We ran PBE0-D3(BJ) on gaseous B(SiMe3)3 and found that its permanent electric dipole moment is 0.10 D, its HOMO level is -6.77 eV, its computed HOMO-LUMO separation is 4.37 eV, its ZPE correction to the electronic energy is 887.7 kJ/mol, its S° at T = 298 K is 664 J/(mol K) and its harmonic wavenumber of the most intense infrared absorption is 880 cm-1.
We ran r²SCAN+rVV10 on one layer of pseudomorphic Pt on Ir(111) (remark: the added element's arrangement is assumed) and found that its vacuum work function is 5.59 eV.
When the reaction O-H* + Ru(EtCp)2 → O-Ru(EtCp)* + EtCpH (Ru(EtCp)2 = bis(ethylcyclopentadienyl)ruthenium) at a full inhibitor layer of 1,2,4-triazole (bound by triazole + OH* → C2H2N3* + H2O; 3.4 per nm²) on a-SiO$_{2}$ slab with 4.1 surface OH per nm² (1.45 nm² cell) is calculated with ωB97M-V//r²SCAN+rVV10 (remark: not checked against measurements; from a constrained structure, not a true saddle; one patch of a glass that a learned potential made; the slab has a lower form), the TS energy relative to separated reactants is 5.43 eV and the activation barrier relative to the adsorbed state is 6.33 eV.
We ran HISS on near-interfacial V_O defect containing 2 added H atoms, a-Al$_{2}$O$_{3}$ on a-InGaZnO$_{4}$ (1.6 Å into the amorphous InGaZnO4 from interface 2) (remark: one site in one model; a metastable level in HSE06; the glass itself may hold the carrier; the passivant doesn't stay bonded at the defect; the same calculation in HSE06 missed its lab check) and found that its (+1/0) charge transition level above the VBM of amorphous InGaZnO$_{4}$ is 2.66 eV.
When a single Ru adatom at a B step (with a triangular microfacet) of fcc Co(111) is calculated with transition-state theory on RPBE (remark: the same calculation in r2SCAN+rVV10 missed its lab check on barriers), the step-edge diffusion hop rate per path along the lower side of the step at 25 °C is 4.5e+07 s⁻¹, the step-edge diffusion hop rate per path along the lower side of the step at 100 °C is 3.8e+08 s⁻¹, the step-edge diffusion hop rate per path along the lower side of the step at 250 °C is 4.4e+09 s⁻¹ and the step-edge diffusion hop rate per path along the lower side of the step at 400 °C is 1.7e+10 s⁻¹.
When a Zn atom (neighbours O at 1.86, 1.87, 2.13 and 2.16 Å; nearest metal In at 2.87 Å; 2.88 Å from the defect) at an O vacancy holding two H (charge +1; as two H on metals; the missing O was bonded to 1 Ga and 2 Zn; nearest metals Zn at 1.7 Å, Zn at 2.6 Å, Ga at 3.5 Å, Zn at 3.5 Å and Zn at 3.5 Å) in amorphous InGaZnO4 is calculated with r2SCAN (remark: a learned potential made the glass; this form is never the stable one in HSE06), the l = 0 component of the spin population in the atom's PAW augmentation sphere is -0.001 electrons, the p component of the local spin magnetization in the PAW sphere is 0.000 electrons and the d-orbital spin population in the atom's PAW sphere is 0.004 electrons.
When the reaction Si-O + H2 → Si-H + H-O of one molecule with one Si-O bond in Si$_{2}$N$_{2}$O in the amorphous state (at one 1.65 Å bond picked as typical, with the attacked Si bonded to 1 O and 3 N, and the leaving O to 2 Si at an angle of 115° to the bond) is calculated with PBE0-D3(BJ) on r²SCAN+rVV10 geometries (remark: barely checked against measurements; a learned potential made the glass; probably about 0.2 eV too low, to judge by coupled cluster on molecules), the transition state energy E$_{TS}$ (referenced to the free gas and pristine glass) is 2.98 eV and the reaction barrier measured from the molecule's most stable state beside the bond is 2.58 eV.
When an isolated pair of neutral Kr and Te atoms (lowest electronic state found, relative to the separate atoms) is calculated with scalar-relativistic ωB97M-V (remark: not checked against measurements), the E$_{int}$ at R = 0.3 Å is 10980.5 eV, the E$_{int}$ at R = 0.35 Å is 7509.8 eV, the E$_{int}$ at R = 0.4 Å is 5229.2 eV, the E$_{int}$ at R = 0.45 Å is 3701.6 eV, the E$_{int}$ at R = 0.5 Å is 2710.6 eV and the E$_{int}$ at R = 0.6 Å is 1566.4 eV.
We ran ωB97M-V//PBE0-D3(BJ) on gaseous RuF (remark: spin-orbit coupling is treated only roughly) and found that its ground-state multiplicity is 4.
We ran DD-PBE0 on HSE06 geometries on lanthanum replacing hafnium next to a vacant oxygen site in monoclinic HfO$_{2}$ (charge 0, spin 1/2, on the O site with 3 Hf at a mean 2.08 Å, about C1 symmetry) and found that its integrated spin density summed over all Hf sites is 0.49 electrons, its integrated spin density summed over all La sites is 0.20 electrons and its integrated spin density summed over all O sites is 0.31 electrons.
When the etch step HBr(g) → Br (on 3 Pd) + H (on 3 Pd) (HBr breaking its H-Br bond) on pristine Pd(111) surface (1.05 nm² cell) is calculated with rev-vdW-DF2//r²SCAN+rVV10 (remark: not checked against measurements; its electronic state is in doubt), the E(product) − E(separated reactants) is -1.85 eV.
We ran r²SCAN + spin-orbit coupling on SnNi$_{2}$Hf$_{2}$ (P4$_{2}$/mnm) (r2SCAN structure) and found that its resistivity–mean free path product for transport along a, constant-λ approximation is 37.3 ×10⁻¹⁶ Ω m², its resistivity–mean free path product for transport along c, constant-λ approximation is 20.8 ×10⁻¹⁶ Ω m² and its ρλ product (constant mean free path, from the direction-averaged conductivity) is 29.5 ×10⁻¹⁶ Ω m².
We ran RPBE at r²SCAN's lattice on substitutional bismuth next to fluorine at an interstitial site in Si (charge 0, C3v symmetry) and found that its length of the F–Si bond at the defect center in a supercell of 64 lattice sites with single-k-point sampling is 1.759 Å.
We ran harmonic transition-state theory on optB88-vdW//rev-vdW-DF2 on COOH(a) → CO$_{2}$(a) + H(a) on the Rh(211) facet (remark: the same calculation in rev-vdW-DF2 missed its lab check on barriers) and found that its log10 of the rate constant of the forward reaction in s⁻¹ at 200 °C is 5.8, its log10 of the rate constant of the forward reaction in s⁻¹ at 300 °C is 7.1, its log10 of the rate constant of the forward reaction in s⁻¹ at 400 °C is 8.1 and its log10(k$_{rev}$/s⁻¹) at 300 °C, per site at unit coverages is 5.0.
When an adatom of O on free-standing monolayer ZrNCl (β) is calculated with rev-vdW-DF2 (remark: one charge is never the lowest in HSE06 (negative U); such values missed their lab check), the (−/2−) CTL above the VBM is 2.04 eV, the (−/2−) CTL below the CBM is -0.13 eV and the (-1/-2) charge transition level relative to the vacuum level is -4.84 eV.
We ran RPBE//r²SCAN+rVV10 on the reaction In(HCOO)2* + F* → In vacancy + InF(HCOO)2(g) at a top In atom (originally bonded to 3 O and 3 F) on fluorinated bixbyite In$_{2}$O$_{3}$(111), F areal density 3.4 × 10¹⁴ cm⁻² (1.78 nm² cell) (remark: not checked against measurements; a state may be metastable) and found that its energy change on desorption of the etch product is 2.14 eV.